Q: What does vdW-DF-C09 give for Mo2RhAl9 (P312, trigonal)?
A: The electronic density of states near the Fermi level (within about 0.4 eV) is 0.349 states/eV per atom.

Q: What does LDA give for Ni2MnCu (C2/c, monoclinic) (remark: not the ground state)?
A: The electronic density of states near the Fermi level (within about 0.4 eV) is 1.141 states/eV per atom, the spin polarisation near the Fermi level is -10.76 % and the highest spin magnetic moment among all atomic sites is 3.126 Bohr magnetons.

Task: estimate the GGA-PBEsol result for Ti2S3 (Immm, orthorhombic).
Answer: electronic density of states near the Fermi level (within about 0.4 eV) 0.544 states/eV per atom and highest phonon frequency at q = 0 for the cell used in the calculation 397.9 cm-1

Q: What does LDA give for La2NiPdMn2Ge4 (C222, orthorhombic)?
A: The electronic density of states near the Fermi level (within about 0.4 eV) is 0.788 states/eV per atom, the spin polarisation near the Fermi level is -4.81 % and the highest spin magnetic moment among all atomic sites is 2.911 Bohr magnetons.

Q: What does r²SCAN+SOC give for ZrMo2N3 (P-6m2, hexagonal) (with the lattice vectors of ZrNb2N3)?
A: The electronic density of states near the Fermi level (within about 0.4 eV) is 0.535 states/eV per atom.

Q: What does HSE06 give for Mg3Hf5ZrN3 (Cm, monoclinic)?
A: The electronic density of states near the Fermi level (within about 0.4 eV) is 0.386 states/eV per atom.

Task: estimate the vdW-DF2 result for Y3AgZn2 (P4/mmm, tetragonal).
Answer: electronic density of states near the Fermi level (within about 0.4 eV) 0.955 states/eV per atom

Task: estimate the HSE06 result for Hf2Ta3WC6 (P-3m1, trigonal).
Answer: electronic density of states near the Fermi level (within about 0.4 eV) 0.248 states/eV per atom

Q: What does r²SCAN+rVV10 give for HgPt3Al8 (Pm-3m, cubic) (remark: doubtful)?
A: The electronic density of states near the Fermi level (within about 0.4 eV) is 0.387 states/eV per atom.

Q: What does r²SCAN give for TaCu2Al (Cmmm)?
A: The electronic density of states near the Fermi level (within about 0.4 eV) is 0.465 states/eV per atom.

Q: What does r²SCAN+D3(BJ)-ATM give for V2Rh2ZnIn (P4mm) (remark: doubtful)?
A: The electronic density of states near the Fermi level (within about 0.4 eV) is 0.811 states/eV per atom.

Task: estimate the HSE06 result for AgPSe (Pnma, orthorhombic).
Answer: electronic density of states near the Fermi level (within about 0.4 eV) 0.067 states/eV per atom